Computed values

1. low-density amorphous InGaZnO4 (5.53 g/cm³), In atom (bonded to 5 O and 1 H; to 6 O without the defect; 1.92 Å from the defect) at an O vacancy holding two H (charge 0; as two H on metals; the missing O was bonded to 4 In; nearest metals In at 2.1 Å, In at 2.3 Å, In at 2.3 Å, In at 2.5 Å and Zn at 3.5 Å): r²SCAN (remark: not checked against measurements; a learned potential made the glass; the structure isn't a minimum in HSE06; with the core hole its sign may differ) initial-state indium 1s core-electron binding energy minus its mean value in the film without defects -0.12 eV, initial-state indium 1s core-electron binding energy minus that of the same atom without the defect 0.37 eV